First-principles data

sinoite (Si2N2O), +1% axial strain along [001] at fixed cross-section by DFT (PBE) => energy relative to the unstrained cell 1.100 meV/atom, uniaxial stress, positive in tension 3.150 GPa
CdHgZnS3 in P3m1, #156, (0001) biaxial strain, ε = -2.4% by Stillinger-Weber (force field) => lowest optical phonon at the zone centre (negative if imaginary) 53.91 cm⁻¹
TiTaPt2Si4 in P2/m, #10 by r2SCAN meta-GGA => calculated band gap 0.0 eV
SnSO5 in Pnma, on the lattice of TiSO5 by DFT (PBE) => mean distance to the nearest neighbour 1.587 Å, mean distance from the Sn site to its 6 nearest neighbours 2.029 Å